First-principles data

compound & symmetry & case & functional & remark & result \\
\hline
(100) CrCl$_{2}$ surface & Pnnm, orthorhombic & top layer Cl, then Cr & r2SCAN+U & - & surface energy 0.1 J/m² \\
In2O3 & - & Co migration by the interstitial mechanism, bixbyite, charge +3 & RPA+ on HSE06's orbitals & At the highest saddle the closed shell isn't the lowest electronic state; If the spin changes on the way, to 2 unpaired electrons, the barrier in r2SCAN in the smaller cell could be as low as 1.27 eV; If the spin changes on the way, to 4 unpaired electrons, the barrier in r2SCAN could be as low as 1.04 eV; If the spin changes on the way, to 4 unpaired electrons, the barrier in HSE06 could be as low as 0.83 eV; this method missed its lab check & migration barrier (in all three dimensions) 1.91 eV \\
(100) LaRhSi surface & P2$_{1}$3, cubic & top layer Rh, then La & r2SCAN & - & work function 3.2 eV \\
ordered ScSI$_{0.5}$Br$_{0.5}$ & Pmm2, orthorhombic & - & r2SCAN+rVV10 & - & layer thickness between outermost nuclei 6.05 Å; layer spacing in the crystal 8.45 Å; shortest contact between layers 4.01 Å \\
BiGaIr2S6 & P2_1/m, monoclinic & interstitial H atom & HSE06 & - & transition level above valence band (+1/-1) 1.09 eV; transition level below conduction band (+1/-1) 0.56 eV \\
NbTcS4 & Pm & - & HSE06 & - & theoretical layer band gap 1.43 eV \\
Y2MgSi2 & P4/mbm & (110) surface, ending in 2 Mg over Y & r2SCAN & - & work function 3.7 eV \\
Ta$_{3}$B$_{2}$ & P4/mbm, tetragonal & dilute Al impurity & r2SCAN & it replaces Ta; with a chemical potential of -0.17 eV for the replaced atom & heat of solution from its element 0.66 eV \\
ordered Mg$_{0.25}$Cd$_{0.25}$Zn$_{0.5}$Se & I-42m, tetragonal & Mg-on-Zn antisite defect (MgZn), in the growth regime where the defect forms most readily & r2SCAN+rVV10 with HSE06 band edges & - & formation energy with Fermi level at valence band top (charge 0) 0.00 eV \\
Ba2ZnF6 & I4/mmm & O on F's site, site 4c at 0 0.5 0 & HSE06 & - & transition level above valence band (+1/0) 0.95 eV; transition level below conduction band (+1/0) 6.38 eV; transition level above valence band (0/-1) 2.55 eV; transition level below conduction band (0/-1) 4.78 eV \\
NbSeCl3 & P2/c & Nb vacancy & HSE06 & - & transition level above valence band (0/-1) 0.83 eV; transition level below conduction band (0/-1) 0.98 eV; transition level above valence band (-1/-2) 1.77 eV; transition level below conduction band (-1/-2) 0.04 eV \\
Zn3WN4 & Pmn21 & Mn on Zn's site, site 4b at 0.25 0.33 0.5 & HSE06 & - & transition level above valence band (+2/+1) 0.15 eV; transition level below conduction band (+2/+1) 3.69 eV; transition level above valence band (+1/0) 0.59 eV; transition level below conduction band (+1/0) 3.26 eV \\
AgZnGaTe$_{3}$ & Cm, monoclinic & vacancy on the Ag sublattice (VAg), in the growth regime where the defect forms most readily & r2SCAN+rVV10 with HSE06 band edges & - & formation energy with Fermi level at valence band top (charge 0) 0.44 eV; formation energy with Fermi level at valence band top (charge -1) 0.47 eV \\
alpha-Bi$_{2}$O$_{2}$(SeO$_{3}$) & - & substitutional S impurity at the O site (SO), on the 8d position, fractional coordinates 0.42, 0.15, 0.17 & r2SCAN+rVV10 with HSE06 band edges & - & unpaired electrons (charge +3) 1; unpaired electrons (charge +2) 0.00; unpaired electrons (charge 0) 0.00; unpaired electrons (charge -2) 0.00 \\
Ba6Au2Al & Fmmm & - & r2SCAN+rVV10 & - & layer thickness between outermost nuclei 3.92 Å; layer spacing in the crystal 7.61 Å; shortest contact between layers 4.68 Å \\
zinc-blende BAs & - & diffusion of interstitial Mn, net charge 0, unpaired electrons: 3 & RPA+ on r2SCAN's orbitals & this method missed its lab check & migration barrier (in all three dimensions) 1.82 eV \\
wurtzite AlN & - & C-vacancy pair (CN–VAl) & r2SCAN & C_N–v_Al(-4) may not be converged; C_N–v_Al can rearrange into a lower defect & transition level above valence band (-3/-4) 4.20 eV \\
PdGeTe3 & C2/m & - & r2SCAN+rVV10 & - & energy above hull 82 meV/atom; cohesive energy 3.36 eV/atom; density 6.18 g/cm³; formation energy with spin-orbit coupling -0.149 eV/atom \\
La3Zn3Ge2SbO14 & P321 & (01-11) surface, ending in La over 2 O, from the bulk band edges & HSE06 & - & ionization potential 6.0 eV \\
In$_{6}$TeO$_{12}$ & R-3, rhombohedral & interstitial O (O$_{i}$) & r2SCAN with HSE06 band edges & - & unpaired electrons (charge +2) 0.00; unpaired electrons (charge +1) 1; unpaired electrons (charge 0) 0.00; unpaired electrons (charge -2) 0.00 \\
(010) Na$_{3}$VOS$_{3}$ surface & Cmc2$_{1}$, orthorhombic & top layer Na$_{3}$S$_{3}$, then VO, from the bulk band edges & r2SCAN & - & ionization potential 5.6 eV \\
Ga$_{2}$Al$_{2}$As$_{2}$O$_{9}$ & Pbam, orthorhombic & substitutional Se impurity at the As site (SeAs) & r2SCAN with HSE06 band edges & - & transition level above valence band (+1/-1) 2.98 eV; transition level below conduction band (+1/-1) 2.01 eV; transition level above valence band (-1/-3) 3.62 eV; transition level below conduction band (-1/-3) 1.38 eV \\
2H-MoS2 & P63/mmc & Be on Mo's site & r2SCAN+rVV10 with HSE06 band edges & further charges may be stable & zero phonon line (electron capture at charge 0) 1.04 eV; relaxation energy (electron capture at charge 0) 0.03 eV; emission peak if radiative (electron capture at charge 0) 1.01 eV; emission width at 300 K (electron capture at charge 0) 0.09 eV \\
ordered Hg$_{0.5}$Zn$_{0.5}$Se & I-42d, tetragonal & Se-on-Zn antisite defect (SeZn) & r2SCAN+rVV10 with HSE06 band edges & further charges may be stable & unpaired electrons (charge +2) 0.00; unpaired electrons (charge +1) 1; unpaired electrons (charge 0) 0.00 \\